Simulation summary

Task: estimate the G0W0@HSE06 result for K2MgTiSi2 [P-4m2] (start: HSE06).
Answer: min. Eg^dir (G0W0, HSE06 start) 1.13 eV and Eg^dir − Eg (HSE06+G0W0) 0.33 eV